Simulation summary

We ran r2SCAN shifted to the HSE06 gap + SOC on Li$_{2}$PbSiSe$_{2}$S$_{2}$ in C2, monoclinic and found that its long-wavelength refractive index is 2.68, its electronic contribution to the dielectric constant is 7.17, its index of refraction at 589 nm is 3.20, its long-wavelength refractive-index anisotropy is 0.143, its optical anisotropy Δn (589 nm) is 0.452 and its energy at which direct absorption first reaches 1 per micrometre is 1.97 eV.

When Ba$_{2}$Co$_{4}$O$_{7}$Cl in P-1, triclinic is calculated with r2SCAN+U, the saturation magnetic polarisation J$_{s}$ is 0.27 T and the P(E$_{F}$) is -100 %.

We ran r2SCAN on Mg$_{2}$AuZn$_{6}$ in C2/m, monoclinic and found that its theoretical E$_{g}$^SOC is 0.00 eV.

When Y$_{6}$Sb$_{2}$TeSe$_{3}$ in C2/m, monoclinic is calculated with r2SCAN+rVV10, the V$_{zz}$(Sb) is 1.63 ×10²¹ V/m², the quadrupole asymmetry parameter for antimony is 0.39, the magnitude of C$_{Q}$(Sb) is 21.4 MHz, the highest pure quadrupole resonance frequency of antimony is 6.25 MHz, the V$_{zz}$(Te) is 4.35 ×10²¹ V/m² and the quadrupole asymmetry parameter for tellurium is 0.24.